Computed values

La3Pt2Ga4 [C2/m] by r2SCAN meta-GGA -> nearest neighbours (Pt–Ga) 2.62 Å, nearest neighbours (La–Ga) 3.04 Å, nearest neighbours (La–Pt) 3.05 Å
Ga2Pt4Y3 [C2/m] by r2SCAN meta-GGA -> nearest neighbours (Pt–Ga) 2.55 Å, nearest neighbours (Y–Pt) 2.81 Å
K4Tm3ScSe8 [R-3m] by r²SCAN+rVV10 -> nearest neighbours (Sc–Se) 2.76 Å, nearest neighbours (Tm–Se) 2.82 Å, nearest neighbours (K–Se) 3.23 Å
V2MnFr2O6Br2 [Cmm2] by r²SCAN+U -> nearest neighbours (V–O) 1.62 Å, nearest neighbours (Mn–O) 2.03 Å, nearest neighbours (Mn–Br) 2.59 Å, nearest neighbours (Fr–O) 3.26 Å